| Formula | Space group | Case | Functional | Density of states within about 0.4 eV of the Fermi energy [states/eV per atom] |
|---|---|---|---|---|
| BaPdGa6 | P4/mmm | Cu substitutional on Pd (CuPd), on 1 of 4 sublattice sites | hybrid DFT (HSE06) | 0.251 |